DFT results

amorphous hafnium aluminum lanthanum oxide (Hf0.58Al0.29La0.13O1.79) by r2SCAN with HSE06's shift (remark: a learned potential made the glass) -> calculated Tauc optical gap 5.72 eV, refractive index (633 nm) 1.982
amorphous Se-Sb-Sn (17 at.% Sb and 5 at.% Sn, balance Se) by r2SCAN+rVV10 (remark: a learned potential made the glass) -> mass per unit volume 4.790 g/cm³, Young's modulus of elasticity 16.0 GPa, mean bond length ⟨d⟩ 2.531 angstrom, formation energy -0.0760 eV/atom
amorphous HZO (Hf:Zr = 84:16) by r2SCAN+rVV10 (remark: a learned potential made the glass) -> mass per unit volume 8.853 g/cm³, Young's modulus of elasticity 149 GPa, cation coordination number (mean) 6.52, mean bond length ⟨d⟩ 2.111 angstrom, formation energy -3.71 eV/atom
amorphous Si55Y36Ca9 oxide by r²SCAN (remark: a learned potential made the glass) -> static relative permittivity εr 10.5